Calculated properties

According to r2SCAN meta-GGA, Ca1 Ge1 Ir2 Si1 [I4mm] has a states at the Fermi level per eV per atom of its element (Ca 3d) of 0.19, a states at the Fermi level per eV per atom of its element (Ir 5d) of 0.23, a states at the Fermi level per eV per atom of its element (Ge 4s) of 0.029, a states at the Fermi level per eV per atom of its element (Ge 4p) of 0.19 and a states at the Fermi level per eV per atom of its element (Si 3p) of 0.14.

According to r2SCAN meta-GGA, Ac1 F1 N1 [C2/m] has a hole mass (along a) of 0.68 m_e, a hole mass (along b) of 0.87 m_e and a hole mass (normal to the ab plane) of 40 m_e.

According to r2SCAN meta-GGA, Ge2 La1 Pd1 Zn1 [I-4m2] has an absorption of a small sphere in water (400 to 700 nm) of 14 μm²/μm³ and an absorption of a small sphere in water (700 to 1350 nm) of 5.7 μm²/μm³.

At the r2SCAN meta-GGA level, BeMnGa4Se8 [P-4] shows a volume of 23.7 Å³ per atom.

According to r2SCAN meta-GGA, Ca2 La1 Ni2 Pt7 [R-3m] has a states at the Fermi level per eV per atom of its element (Ca 3d) of 0.16, a states at the Fermi level per eV per atom of its element (La 5d) of 0.35, a states at the Fermi level per eV per atom of its element (La 4f) of 0.063, a states at the Fermi level per eV per atom of its element (Ni 3d) of 0.52 and a states at the Fermi level per eV per atom of its element (Pt 5d) of 0.41.

At the r²SCAN+rVV10 level, Ac4 Cl5 Co1 [Immm] shows a nearest neighbours (Co–Ac) of 2.86 Å and a nearest neighbours (Ac–Cl) of 3.05 Å.

At the r2SCAN meta-GGA level, Pt2 Si2 Sr1 Zn1 [P-3m1] shows a states at the Fermi level of 0.28 per eV per atom.

At the r2SCAN meta-GGA level, In2 Mg4 Pt1 Rh1 [P-6m2] shows an interband ε2 (0.5 eV) of 51, an interband ε2 (0.75 eV) of 28, an interband ε2 (1 eV) of 16, an interband ε2 (1.25 eV) of 12, an interband ε2 (1.5 eV) of 10 and an interband ε2 (2 eV) of 16.

According to r2SCAN meta-GGA, Hg1 K2 Np3 O12 [C2/m] has a field gradient Vzz (K) of -2.26 ×10²¹ V/m², a field gradient's asymmetry (K) of 0.07, a quadrupole coupling size (K) of 3.29 MHz and a highest NQR line (K) of 1.65 MHz.

According to r2SCAN meta-GGA, As1 Fe1 Mn1 [Pnma] has a site moments (As) of -0.01 μB.

According to r2SCAN meta-GGA, Mo2 O8 Sc1 Tl1 [P-3m1] has an electrons per atom (filled shells, Tl 6s) of 1.9, a band centre from the valence band top (filled shells, Tl 6s) of -1.78 eV, an electrons per atom (filled shells, Tl 6p) of 0.4, a band centre from the valence band top (filled shells, Tl 6p) of -2.48 eV, an electrons per atom (filled shells, Sc 3d) of 1.1 and a band centre from the valence band top (filled shells, Sc 3d) of -2.81 eV.

According to r2SCAN meta-GGA, tetragonal LaOF [P4/nmm] has an elastic constant (C11) of 186 GPa, an elastic constant (C12) of 95.7 GPa, an elastic constant (C13) of 68.5 GPa, an elastic constant (C33) of 193 GPa, an elastic constant (C44) of 40.7 GPa and an elastic constant (C66) of 76.0 GPa.

At the r²SCAN+SOC level, Be1 O4 Pb1 Si1 [Cm] shows a valence spin splitting of 9 meV, a valence spin splitting coefficient α of 0.20 eV Å and a conduction spin splitting of 420 meV.

According to r2SCAN meta-GGA, Nb1 Ta2 W1 [Fm-3m] has a states at the Fermi level of 1.02 per eV per atom.

According to r²SCAN+rVV10, As4 Ba2 Sn1 Zn2 [C2/m] has a resistivity times mean free path along worst axis of 901 ×10⁻¹⁶ Ω m².

At the r2SCAN meta-GGA level, Au4 Ba3 [R-3] shows a mean Bader charge (Ba) of 1.30 e and a mean Bader charge (Au) of -0.97 e.